First-principles data

| crystal | case | functional | remark | result |
|---|---|---|---|---|
| subsurface interstitial H under the N-terminated ε-TaN(10-11) surface | 1.2 H atoms/nm², most stable site up to 2.15 Å deep | rev-vdW-DF2 | - | greatest distance moved by a host atom 0.07 Å; host-lattice strain energy 0.10 eV |
| interstitial B in the subsurface of Co/Si-terminated CoSi$_2$(110) | 1.2 B/nm², most stable site at a depth of 2.15–4.3 Å | rev-vdW-DF2 | - | greatest distance moved by a host atom 1.11 Å; host-lattice strain energy 1.83 eV |
| TS for inward diffusion of S at Rh(100) | θ = 1.7 S atoms nm⁻², between the preferred surface site and the preferred subsurface site 2.15–4.3 Å deep | rev-vdW-DF2 | the saddle leads to a state with a displaced host atom | greatest distance moved by a host atom 2.05 Å; host-lattice strain energy 3.46 eV |
| the transition state for diffusion of N into the Mo(100) surface | the most weakly bound atom of an adsorbed layer of 5.0 N atoms/nm² (4 per cell), with the others left on the surface, between its most stable site on the surface and that up to 2.15 Å deep | rev-vdW-DF2 | - | maximal host-lattice displacement u$_{max}$ produced jointly by all N atoms in the cell 0.46 Å; elastic energy stored in the cell's host lattice by all its nitrogen atoms 2.41 eV |
| S/Mo$_3$Si(110) (Si-terminated surface) | 1.5 S/nm², most stable site | rev-vdW-DF2 | - | greatest distance moved by a host atom 0.20 Å; host-lattice strain energy 0.19 eV |
| S/NiSi$_2$(111) (Si-terminated surface) | 2.0 S/nm², most stable site | rev-vdW-DF2 | - | greatest distance moved by a host atom 0.16 Å; host-lattice strain energy 0.29 eV |
| atomic fluorine incorporated interstitially just below the Al-terminated (100) facet of RuAl | adsorbate density 5.6 F nm⁻² (4/cell), lowest-energy position of the weakest-bound atom for depths from 2.15 to 4.3 Å, remaining adsorbates on the surface | rev-vdW-DF2 | - | maximal host-lattice displacement u$_{max}$ produced jointly by all F atoms in the cell 0.43 Å; elastic energy stored in the cell's host lattice by all its fluorine atoms 2.53 eV |
| subsurface interstitial F under the Ti(0001) surface | 1.9 F atoms/nm², most stable site up to 2.15 Å deep | rev-vdW-DF2 | magnetic, but relaxed without spin | greatest distance moved by a host atom 0.24 Å; host-lattice strain energy 0.47 eV |
| subsurface interstitial N under the Si-terminated ZrSi2(021) surface | axes c < a < b, the most weakly bound atom of an adsorbed layer of 4.9 N atoms/nm² (3 per cell), with the others left on the surface, most stable site up to 2.58 Å deep | rev-vdW-DF2 | - | maximal host-lattice displacement u$_{max}$ produced jointly by all N atoms in the cell 0.50 Å; elastic energy stored in the cell's host lattice by all its nitrogen atoms 1.76 eV |
| activated complex for nitrogen diffusion into the (110) face of NiAl terminated by aluminum and nickel | the weakest-bound atom of a 10.0 N atoms/nm² adlayer (7 per cell), others kept on the surface, between its most stable site within 2.15 Å below the surface and that 2.15–4.3 Å deep | rev-vdW-DF2 | the layer reconstructs the surface, and other reconstructions may be lower | maximal host-lattice displacement u$_{max}$ produced jointly by all N atoms in the cell 1.89 Å; elastic energy stored in the cell's host lattice by all its nitrogen atoms 6.77 eV |
| interstitial B in the subsurface of Ni/Si-terminated NiSi(010) | axes b < a < c, 1.7 B atoms/nm², most stable site 2.15 to 4.3 Å deep | rev-vdW-DF2 | - | greatest distance moved by a host atom 0.30 Å; host-lattice strain energy 0.70 eV |
| subsurface phosphorus occupying an interstitial position in Si-terminated tetragonal WSi$_2$(112) | 1.2 × 10¹⁴ P atoms/cm², most stable position down to a depth of 2.15 Å | rev-vdW-DF2 | a host atom moved far off its site; metastable, as a structure with a displaced host atom lies over 1 eV lower | greatest distance moved by a host atom 1.21 Å; host-lattice strain energy 4.88 eV |